First-principles data

[r2SCAN-D4//PBE0-D3(BJ)] gas-phase reaction PH2(OH) → PH2 + OH (remark: not checked against measurements): DH_298 (bond dissociation enthalpy) = 353.0 kJ mol⁻¹
[r2SCAN-D4//PBE0-D3(BJ)] gas-phase reaction RhCp(CO)(PF3) → RhCp(CO) + PF3 (remark: not checked against measurements; the program warned about an electronic state; a ground state's spin is unsure): DH_298 (bond dissociation enthalpy) = 247.0 kJ mol⁻¹
[PBE0-D3(BJ)] gas-phase reaction PbF2 → PbF + F (remark: spin-orbit coupling is treated only roughly): DH_298 (bond dissociation enthalpy) = 419.8 kJ mol⁻¹, reaction entropy ΔSr (298 K, 1 bar) = 116 J/(mol K)
[PBE0-D3(BJ)] the gas-phase reaction SnCl2(NMe2)2 → SnCl(NMe2)2 + Cl: DH_298 (bond dissociation enthalpy) = 345.6 kJ mol⁻¹, reaction entropy ΔSr (298 K, 1 bar) = 149 J/(mol K)
[ωB97M-V//PBE0-D3(BJ)] the gas-phase reaction GeMe3(OMe) → GeMe3 + OMe (remark: not checked against measurements): DH_298 (bond dissociation enthalpy) = 384.8 kJ mol⁻¹, reaction Gibbs free energy at 298 K and 1 bar = 336 kJ mol⁻¹, reaction Gibbs free energy at 500 K and 1 bar = 301 kJ mol⁻¹, reaction Gibbs free energy at 700 K and 1 bar = 267 kJ mol⁻¹
[ωB97M(2)//PBE0-D3(BJ)] gas-phase reaction AlMe2(SiH3) → AlMe2 + SiH3 (remark: not checked against measurements): DH_298 (bond dissociation enthalpy) = 295.3 kJ mol⁻¹
[ωB97M-V//PBE0-D3(BJ)] gas-phase reaction Si(OMe)3(OAc) → Si(OMe)3 + OAc (remark: not checked against measurements): DH_298 (bond dissociation enthalpy) = 541.0 kJ mol⁻¹, reaction Gibbs free energy at 298 K and 1 bar = 483 kJ mol⁻¹, reaction Gibbs free energy at 500 K and 1 bar = 443 kJ mol⁻¹, reaction Gibbs free energy at 700 K and 1 bar = 404 kJ mol⁻¹
[ωB97M(2)//PBE0-D3(BJ)] the gas-phase reaction La(vinyl)3 → La(vinyl)2 + vinyl (remark: not checked against measurements): DH_298 (bond dissociation enthalpy) = 327.6 kJ mol⁻¹